| Crystal | Symmetry | Case | Method | Electron work function [eV] |
|---|---|---|---|---|
| BaRu₂B₂ | Fddd, No. 70 | (110) facet | DFT (r2SCAN) | 3.43 |
| CuS | F4̄3m, No. 216 | (210) facet | DFT (r2SCAN) | 5.84 |
| D03 LaMg₃ | - | (110) facet | DFT (PBE) | 3.53 |
| RuB | P6₃/mmc, No. 194 | (101̄1) facet | DFT (PBE) | 4.97 |
| TlNi2Se2 | I4/mmm | (001) surface, no spin | DFT (PBE) | 3.51 |
| KCu₄Sn₂ | R3̄m, No. 166 | (0001) facet | DFT (r2SCAN) | 1.33 |
| ordered Hf₀.₅Zr₀.₅ | Pmma, No. 51 | (001) facet | r2SCAN+rVV10 | 3.86 |
| CsCl-type YRh | - | (111) facet | r2SCAN+rVV10 | 3.37 |
| RhPtGe | Pnma, No. 62 | (011) facet | DFT (r2SCAN) | 4.86 |
| CsIrPb₄ | P4/nbm, No. 125 | (001) facet | DFT (PBE) | 1.31 |
| SrNi₂Ge₂ | I4/mmm, No. 139 | (101) facet, NSP calculation | DFT (PBE) | 4.29 |
| LaRuB2 | Pnma | (101) surface | DFT (PBE) | 2.08 |
| MgHg | Pm-3m | (110) surface | DFT (r2SCAN) | 4.02 |
| CaLaSi₂ | Pmmn, No. 59 | (001) facet | DFT (r2SCAN) | 1.93 |
| alpha-Ta₅Si₃ | I4/mcm, No. 140 | (411) facet | DFT (r2SCAN) | 4.13 |
| Ba₂Pd₂Zn | C2/c, No. 15 | (110) facet | DFT (r2SCAN) | 2.06 |
| MgNiGa₂ | Cmcm, No. 63 | (021) facet, NSP calculation | DFT (r2SCAN) | 4.01 |
| BaAl4 | I4/mmm | (101) surface | r2SCAN+rVV10 | 2.48 |
| CaThBi₄ | Cmcm, No. 63 | (151) facet | r2SCAN+rVV10 | 4.03 |
| RbKPt4 | F-43m | (110) surface | r2SCAN+rVV10 | 3.44 |
| Y3ScH | Pm-3m | (111) surface | r2SCAN+rVV10 | 3.50 |
| La₂Ru₂Al | P2₁/c, No. 14 | (100) facet | DFT (r2SCAN) | 2.28 |
| LiNi₂P₂ | I4/mmm, No. 139 | (100) facet, NSP calculation | DFT (PBE) | 4.58 |
| Ba₃Nb₈O₁₃ | I4/mmm, No. 139 | (001) facet | r2SCAN+rVV10 | 1.16 |
| Nb₅B₈S₂ | P3̄m1, No. 164 | (0001) facet | DFT (r2SCAN) | 5.49 |
| rock-salt ZrS | Fm-3m | (100) surface | DFT (r2SCAN) | 3.22 |
| ZrIr | Pm3̄m, No. 221 | (110) facet | DFT (PBE) | 3.81 |
| Dy₂NiSi₂ | Immm, No. 71 | (011) facet | DFT (r2SCAN) | 3.01 |
| W₅B₂ | Cmmm, No. 65 | (061) facet | DFT (r2SCAN) | 4.87 |
| LaIr3B2 | C2/m | (20-1) surface | DFT (r2SCAN) | 3.90 |
| NaCl-type LaSe | - | (100) facet | DFT (r2SCAN) | 2.36 |
| Pt₃Ga₇ | Im3̄m, No. 229 | (211) facet | DFT (r2SCAN) | 4.34 |